the reaction N2H4* → 2 NH2* on Mo(110) precovered with 3.6 Br per nm², 1.12 nm² cell by optB88-vdW//rev-vdW-DF2 (remark: the same calculation in rev-vdW-DF2 missed its lab check on clean surfaces' barriers; any barrier to entering the layer is left out) => transition-state level on the energy profile, with the gas-phase reactant as zero -1.48 eV
reaction Ru(dmbd)(CO)3* → Ru(CH3C(CH)C(CH2)CH3)(CO)3* + H* on Ru(0001) precovered with 7.5 H per nm², 1.59 nm² cell, dmbd: 2,3-dimethylbutadiene by optB88-vdW//rev-vdW-DF2 (remark: the same calculation in rev-vdW-DF2 missed its lab check on clean surfaces' barriers; DFT didn't follow the whole path) => transition-state level on the energy profile, with the gas-phase reactant as zero -2.78 eV, ΔΔE_TS (covered − clean, each vs. gas phase) 0.44 eV